Calculated properties

Task: estimate the PBE0-D3(BJ) result for gaseous Mn(SiH3)(CO)5.
Answer: r(Mn-Si) between the central atom and the ligand 2.423 Å, shortest Mn-C bond in the coordination sphere of the central atom 1.811 Å, longest Mn–C distance from central atom to ligand 1.829 Å, intrinsic atomic orbital partial charge on the central manganese 0.38 e and q_Bader(Mn), central atom 0.78 e